Q: What does PBEsol give for the Ag3AsS4 (100) surface (space group I-42m) (5.6 Å film)?
A: The electron affinity is 4.34 eV.

Task: estimate the HISS result for the (11-20) surface of Rb2LiRhBr6 (space group P-3m1) (14.5 Å film).
Answer: electron affinity 3.89 eV

Q: What does rVV10 give for a 2D slab of Se6TaZr2 (space group R-3) (1 layer)?
A: The enthalpy of formation is -0.99 eV atom⁻¹.

Q: What does r2SCAN give for the Mo5Nb4W (110) surface (space group P4/mmm) (6.8 Å film)?
A: The calculated band gap is 0.00 eV.